First-principles data

| Compound | Case | Method | Remark | Al 2p3/2 binding energy shift relative to the substrate peak [eV] |
|---|---|---|---|---|
| clean AlN(10-10) slab | surface Al atom (bonded to 3 N, and to O of the adsorbate; level with the adsorbate-free surface's top heavy atom) beside intact adsorbed N2O, areal coverage of 1.08 per square nanometer | HSE06 ΔSCF on r2SCAN+rVV10 geometries | its lab check passed, but had no case like this | 0.77 |
| amorphous Al2O3 with 7.2 F atoms/nm² | surface Al atom (bonded to 4 O and F, and to F of the adsorbate; 3.2 Å below the adsorbate-free surface's top heavy atom) beside reacted F2 (split into 2 × F (on Al)), areal coverage of 0.90 per square nanometer | HSE06 ΔSCF on r2SCAN+rVV10 geometries | its lab check passed, but had no case like this; one small patch, and a learned potential made the glass; the surface is metastable, as it has a lower form; other products may be lower | -0.24 |